Calculated properties

1. aragonite (CaCO3), (001) facet: r2SCAN surface energy 0.65 J/m2 [observed: CaCO3 (R-3c): surface energy 0.23 J/m² (single crystal, 298 K)]
2. TaMo2N (I4/mmm), no spin: r2SCAN density 11.89 g/cm³, states at Fermi level 0.64 per eV per atom
3. LiCaCuSiS4 (No. 82), (112) facet: r2SCAN surface energy 0.55 J/m2
4. Ba2CeThAs4 (Imma), temperature: 600, bands: hse06, carriers: holes, doping: 19: AMSET without the carriers' screening of phonons (r2SCAN's bands fitted to HSE06's, with spin-orbit coupling) mobility of holes at 600 K by AMSET 17 cm²/(V s), mobility of holes at 600 K by AMSET along the second-best axis 20 cm²/(V s), share of polar phonons in the pure crystal's scattering of holes at 600 K 96 %, rate at which polar phonons scatter holes in the pure crystal at 600 K 141.2 per ps, mobility with 10¹⁹ holes per cm³ at 600 K by AMSET 16 cm²/(V s), conductivity with 10¹⁹ holes per cm³ at 600 K by AMSET 25 S/cm